Calculated properties

rhombohedral Au5Ag2 (R-3m, No. 166), -0.75% biaxial strain in the (0001) plane
functional: PET-OMAD-S (machine-learned potential)
strain energy per atom: 1.060 meV/atom
mean in-plane stress σ_∥ (positive = tensile): -1.395 GPa